## gas-phase protolysis Co(acac)2 + N2H4 → Co(NH2NH)(acac) + Hacac, Hacac: acetylacetone (enol), acac: acetylacetonate
ωB97M-V//ωB97X-D3(BJ) results
remark: this method missed its lab check on transition metals' reaction enthalpies; a ground state's spin is unsure
H(products) − H(reactants) at 298 K: 139.4 kJ/mol
reaction Gibbs energy ΔrG at 100 °C and 1 bar: 122.3 kJ/mol
reaction Gibbs energy ΔrG at 200 °C and 1 bar: 117.5 kJ/mol
reaction Gibbs energy ΔrG at 300 °C and 1 bar: 112.6 kJ/mol
reaction Gibbs energy ΔrG at 400 °C and 1 bar: 107.6 kJ/mol

## H at an O vacancy site in amorphous In Ga oxide with In and Ga in the atomic ratio 2:1, charge state +1, H bonded to two Ga atoms (1.77 and 1.79 Å), closest O 2.60 Å away from H
r2SCAN meta-GGA results
remark: a learned potential made the glass; this method's wavenumbers just missed their lab check
maximum harmonic vibrational wavenumber of H: 1398 cm-1
QTAIM charge of H: -0.48 e

## amorphous In-Ga-Zn oxide (In:Ga:Zn = 1:2:1), O atom (bonded to 2 Ga and 1 Zn; 3.49 Å from the defect) at interstitial H (charge -1; as a hydroxyl; nearest metals Ga at 2.5 Å, Ga at 2.6 Å, Ga at 2.6 Å, In at 2.7 Å and Ga at 3.4 Å)
LAK on r2SCAN geometries results
remark: such values missed their lab check; a learned potential made the glass; metals trap two of the electrons, and in HSE06 such forms are almost never as stable as charge +1; includes a lasting rearrangement of the glass
¹⁷O quadrupole coupling constant (C_Q): 4.69 MHz

## one Cr atom on a substrate-free 1T-TiS2 single layer with an isolated S vacancy in the upper atomic plane of S
RPBE on r2SCAN+rVV10 geometries results
remark: not checked against measurements; assumes that the spin changes freely
Ea for penetration of the sheet from above, from the landing site: 1.12 eV
penetration barrier from below, relative to the landing site: 1.61 eV